Computed values

Formula  Method  Remark  Activation barrier from the adsorbed reactant [eV]
reaction cyclo[CCCCCHCH]* → CCCHCHCC* on Si/Ti-terminated Ti<sub>5</sub>Si<sub>3</sub>(0001)  RPBE//rev-vdW-DF2  the program warned about an electronic state  1.00